Calculated properties

Cs2ZnCl2F3 (space group Cmmm); SevenNet-l3i5 (machine-learned potential); heat of formation: -2.02 eV/atom